Calculated properties

At the ωB97M-V//r2SCAN+rVV10 level, the etch step *Ga + *AsH + HCl(g) + H2O(g) → *Ga-Cl + *AsH-H + H2O(g) (HCl splitting its H-Cl bond over Ga and AsH, with H2O as the proton's relay) on GaAs(110), with one OH on each top Ga and one H on each top As (1.35 nm² cell) (remark: not checked against measurements; the surface is metastable, as it has a lower form) shows an initial-state coadsorption energy E_coads for both molecules (negative values indicate binding) of -0.98 eV and a ΔE (separated reactants → separated products) of -0.14 eV. According to HSE06-D3(BJ)//r2SCAN+rVV10 with a CCSD(T) cluster correction, the etch step (*O)3SiF + HF(g) + NH3(g) → (*O)2SiF2 + *OH + NH3(g) (HF breaking the Si-O back bond, with NH3 as the proton's relay) on α-cristobalite SiO2(101) surface with 4.9 NH2 groups per nm² (cell area 1.63 nm²) (remark: not checked against measurements; the surface is metastable, as it has a lower form) has an E(slab with both reactants co-adsorbed) − E(slab) − ΣE(isolated molecules) of -1.03 eV, a ΔE_rxn with reactants and products at infinite separation of 0.14 eV and a reaction energy from separated reactants to adsorbed products of -0.16 eV. At the rev-vdW-DF2//r2SCAN+rVV10 level, the etch step (*N)2(*NH)SiF + HF(g) + H2O(g) → (*N)(*NH)SiF2 + *NH + H2O(g) (HF breaking the Si-N back bond (to *N), with H2O as the proton's relay) on amorphous Si3N4 surface with 4.3 F/nm² and 4.3 NH/nm² (1.16 nm² slab cell, reaction at the Si with starting bonds of 1.59 Å to F and 1.69, 1.80 and 1.84 Å to N, of which the 1.80 Å one is cleaved) (remark: not checked against measurements; one patch of a glass that a learned potential made; one site of one small amorphous model; the surface is metastable, as it has a lower form) shows an E(slab with both reactants co-adsorbed) − E(slab) − ΣE(isolated molecules) of -1.15 eV and a net energy change from separated reactants to separated products at the best site located of -1.93 eV. According to HSE06-D3(BJ)//r2SCAN+rVV10, the etch step *YF3 + *O + HF(g) + HF(g) → *YF3-F + *O-H + HF(g) (HF splitting its H-F bond over YF3 and O, with a second HF as the proton's relay) on fluorinated bixbyite Y2O3(111), with 9.3 F per nm² (cell area 1.94 nm²) (remark: not checked against measurements; the surface has many forms, and lower ones may exist) has an E(slab with both reactants co-adsorbed) − E(slab) − ΣE(isolated molecules) of -1.34 eV, a ΔE_rxn with reactants and products at infinite separation of 0.13 eV and a reaction energy from separated reactants to adsorbed products of -0.94 eV. According to HSE06-D3(BJ)//r2SCAN+rVV10 with a ωB97M-V cluster correction, the etch step (*Ge)(*GeH)Ge(OH)2 + H2O(g) + H2O(g) → (*Ge)Ge(OH)3 + *GeH2 + H2O(g) (H2O breaking the Ge-Ge chain bond, with a second H2O as the proton's relay; once the site has reacted with 1 H2O) on H-terminated Ge(110) (one H per surface Ge atom) (cell area 1.36 nm²) (remark: not checked against measurements) has an E(slab with both reactants co-adsorbed) − E(slab) − ΣE(isolated molecules) of -0.93 eV, a ΔE_rxn with reactants and products at infinite separation of 0.52 eV, a reaction energy from separated reactants to adsorbed products of 0.19 eV and a desorption energy E_des of the volatile product of 0.33 eV. According to HSE06-D3(BJ)//r2SCAN+rVV10, the etch step (*Ge)2(*GeH)Si(OH) + HF(g) + H2O(g) → (*Ge)2SiF(OH) + *GeH2 + H2O(g) (HF breaking the Si-Ge dimer bond, with H2O as the proton's relay) on Si0.5Ge0.5(100) with each Si–Ge dimer capped by OH at Si and H at Ge, alternating sides along the row (1.22 nm² slab cell, reaction at the Si with starting bonds of 1.66 Å to O and 2.39, 2.39 and 2.46 Å to Ge, of which the 2.46 Å one is cleaved) (remark: not checked against measurements; one random arrangement of the alloy) has an E(slab with both reactants co-adsorbed) − E(slab) − ΣE(isolated molecules) of -1.21 eV, a ΔE_rxn with reactants and products at infinite separation of -1.24 eV, a net energy change from separated reactants to separated products at the best site located of -1.31 eV, a reaction energy from separated reactants to adsorbed products of -1.51 eV and a desorption energy E_des of the volatile product of 0.27 eV. According to RPBE//r2SCAN+rVV10, the etch step *AlF + *N + HF(g) + H2O(g) → *AlF-F + *N-H + H2O(g), where F is shared with Al (HF splitting its H-F bond over AlF and N, with H2O as the proton's relay) on AlN(10-10), with one F on each top Al and one H on each top N (0.93 nm² cell) (remark: not checked against measurements) has an E(slab with both reactants co-adsorbed) − E(slab) − ΣE(isolated molecules) of -0.52 eV, a ΔE_rxn with reactants and products at infinite separation of 2.15 eV, a net energy change from separated reactants to separated products at the best site located of 0.70 eV and a reaction energy from separated reactants to adsorbed products of 2.02 eV. According to RPBE//r2SCAN+rVV10, the etch step *ZnF2 + *O + HF(g) + H2O(g) → *ZnF2-F + *O-H + H2O(g), where F is shared with Zn and Zn (HF splitting its H-F bond over ZnF2 and O, with H2O as the proton's relay) on fluorinated wurtzite ZnO(0001), with 5.6 bridging F per nm² (1.08 nm² supercell) (remark: not checked against measurements; the polar slab has an unscreened field) has an initial-state coadsorption energy E_coads for both molecules (negative values indicate binding) of -1.14 eV and a minimum ΔE_rxn over the sites sampled (separated reactants → separated products) of -0.24 eV. According to RPBE//r2SCAN+rVV10, the etch step *Al + *OH + HF(g) + H2O(g) → *Al-F + H2O(g) + H2O(g) (HF turning OH into H2O, with H2O as the proton's relay) on hydroxylated (0001) surface of α-Al2O3 with a bridging OH density of 15.3 nm⁻² (1.37 nm² supercell) (remark: not checked against measurements) has an initial-state coadsorption energy E_coads for both molecules (negative values indicate binding) of -0.72 eV and a minimum ΔE_rxn over the sites sampled (separated reactants → separated products) of -0.83 eV. According to HSE06-D3(BJ)//r2SCAN+rVV10, the etch step (*N)(*O)2Si(OH) + H2O(g) + H2O(g) → (*O)2Si(OH)2 + *NH + H2O(g) (H2O breaking the Si-N back bond, with a second H2O as the proton's relay) on amorphous Si2N2O surface bearing 1.7 NH2 groups, 3.4 OH groups and 3.4 NH groups per square nanometer (at the silicon atom originally bound to oxygen at 1.62, 1.63 and 1.63 Å and to nitrogen at 1.71 Å, with the 1.71 Å bond being cleaved, 1.18 nm² slab model) (remark: not checked against measurements; one patch of a glass that a learned potential made; one site of one small amorphous model; the surface is metastable, as it has a lower form) has an E(slab with both reactants co-adsorbed) − E(slab) − ΣE(isolated molecules) of -1.48 eV and a net energy change from separated reactants to separated products at the best site located of -0.36 eV. At the HSE06-D3(BJ)//r2SCAN+rVV10 level, the etch step *Mg + *OH + HF(g) + H2O(g) → *Mg-F + H2O(g) + H2O(g) (HF turning OH into H2O, with H2O as the proton's relay) on hydroxylated MgO (111) at a bridging-OH coverage of 13.1 per square nanometre (cell area 0.91 nm²) (remark: not checked against measurements) shows an E(slab with both reactants co-adsorbed) − E(slab) − ΣE(isolated molecules) of -1.23 eV and a ΔE_rxn with reactants and products at infinite separation of -0.88 eV. At the rev-vdW-DF2//r2SCAN+rVV10 level, the etch step (*Si)2(*SiH)Si(NH2) + HF(g) + HF(g) → (*Si)2(*SiH)SiF + HF(g) + NH3(g) (HF replacing NH2, with a second HF as the proton's relay) on Si(100)-2×1 with each dimer capped by one NH2 and one H and all NH2 aligned along one side of the row (cell area 1.18 nm²) (remark: not checked against measurements) shows an E(slab with both reactants co-adsorbed) − E(slab) − ΣE(isolated molecules) of -1.64 eV, a ΔE_rxn with reactants and products at infinite separation of -0.79 eV, a reaction energy from separated reactants to adsorbed products of -1.37 eV and an E_des (both gaseous products together) of 0.59 eV. At the ωB97M-V//r2SCAN+rVV10 level, the etch step *Zn + *SH + HF(g) + NH3(g) → *Zn-F + H2S(g) + NH3(g) (HF turning SH into H2S, with NH3 as the proton's relay) on zinc-blende ZnS(110), with one H2S for each top Zn, a third of them split into SH and H (1.22 nm² cell) (remark: not checked against measurements) shows an initial-state coadsorption energy E_coads for both molecules (negative values indicate binding) of -1.23 eV and a ΔE (separated reactants → separated products) of 0.16 eV.